compound & case & theory & remark & core-level C 1s binding-energy shift (relative to C bonded to H, 2 C and Ru in gaseous Ru(EtCp)2, a mean over 4 such atoms) [eV] \\
\hline
bare monoclinic-phase HfO₂ (001) substrate & C atom (bonded to H, 2 C and Ru; one of 4 alike) of intact adsorbed Ru(EtCp)2, surface concentration Γ = 0.95 nm⁻² & PBEsol ΔSCF on r2SCAN+rVV10 geometries & not checked against measurements; the surface is metastable, as it has a lower form; partly dissociated, with a bond stretched by over 18%; a bond of the surface opens & 0.46 \\